DFT results

With HSE06 on r2SCAN geometries, we obtain for an O atom (bonded to 1 In, 1 Ga and 1 Zn; 3.13 Å from the defect) at interstitial H (charge -1; as H on metal; nearest metals Ga at 1.6 Å, In at 2.5 Å, Zn at 3.3 Å, Zn at 3.3 Å and In at 3.3 Å) in amorphous oxide with a metal composition of In:Ga:Zn = 2:2:1 (remark: such values missed their lab check; a learned potential made the glass; usually not the lowest form at this charge) a ¹⁷O NMR quadrupolar coupling parameter C_Q of 4.98 MHz.
With RPBE//r2SCAN+rVV10, we obtain for initially bare Si0.5Ge0.5(100), with buckled dimers (p(2×2)), after adsorbing 1.6 Br per nm² (simulation cell with a 1.23 nm² cross-section parallel to the surface) (remark: one random arrangement of the alloy; r2SCAN+rVV10 missed its lab check on level shifts) a vacuum-level shift ΔE_vac from the unmodified surface, with the slab-interior potential as reference of 0.34 eV.